Calculated properties

unsupported 8-cation-layer (101) slab cleaved from ferroelectric o-ZrO₂ (Pca21), polar c axis, coverage of 1 NH₃ per 37 Å² on each face by r2SCAN+rVV10 (remark: not checked against measurements; it may have no barrier to the lower form; only metastable) → spacing between cation layers 7 and 8 (counted from the polarization's positive face) 1.674 Å
substrate-free Hf₀.₅Zr₀.₅O₂ film 10 cation layers thick, cut parallel to the (111) plane of the monoclinic P21/c crystal, alternating Hf and Zr planes, bare surfaces by r2SCAN+rVV10 (remark: not checked against measurements) → spacing between cation layers 7 and 8 (counted from the face with the higher vacuum level) 2.828 Å, spacing between cation layers 8 and 9 (counted from the face with the higher vacuum level) 2.829 Å, spacing between cation layers 9 and 10 (counted from the face with the higher vacuum level) 2.819 Å